Computed values

Compound & Case & Theory & Remark & ΔE$_{form}$, energy zero set by solid Al and CH$_4$, NH$_3$, HI and H$_2$ gases [eV] \\
\hline
Al(Me-amd)I adsorbed on Al/Co-terminated CoAl(110) & Me-amd: N,N'-dimethylacetamidinate & rev-vdW-DF2 & this method missed its lab check; a bond is so stretched that an adsorbate may be little more than its pieces & -0.46 \\